| Compound | Space group | Theory | Remark | Formation energy [eV/atom] |
|---|---|---|---|---|
| V₂WSi₂ | #127 | rSCAN | - | -0.4 |
| PdTeSe₄ | #12 | PBEsol | doubtful: it includes the strain energy of another functional's geometry | -0.1 |
| LiZrNO | Pmmn | SCAN | doubtful: it includes the strain energy of another functional's geometry | -2.4 |
| ordered HgS₀.₄Se₀.₄Te₀.₂ | #44 | LDA | - | -0.2 |
| Al₂Cu₃Ge | #166 | SG4 | - | 0.0 |
| ordered ZrS₀.₅Se₀.₅Te | #156 | vdW-DF3-opt2 | - | -1.2 |
| CsZnP | #194 | TM | - | -0.4 |
| Rh₂CuAl | #225 | PBEsol | - | -0.5 |
| SnPbCl₄ | #2 | PBEsol | - | -1.1 |
| BaCa₂S₃ | #164 | LDA | - | -2.3 |
| TiVSeTe₃ | #156 | PBEsol | doubtful: it includes the strain energy of another functional's geometry | -0.5 |
| ordered Ga₀.₅Al₁.₅NAs | #35 | PBEsol | - | -0.5 |
| RbCuAg₂TeSe | #8 | PBEsol | - | -0.3 |
| ordered W₀.₇₅Mo₀.₂₅ | #25 | SevenNet-0 (machine-learned potential) | - | -0.1 |
| NbW₃Mo₂C₃ | #156 | PET-MAD-S 1.6 (machine-learned potential) | - | -0.1 |
| Ti2PtAu | Cmmm | r2SCAN | - | -0.7 |